First-principles data

Formula	Space group	Theory	Bulk modulus K [GPa]
Cu2GeSeS2	Cc	r²SCAN+rVV10	81
Ba₃(BO₃)P	P6₃/mmc	r²SCAN+rVV10	51
Ta₂CrB₆	P6/mmm	r²SCAN	274
CaNb₂Tc₃	P4/mmm	r²SCAN	140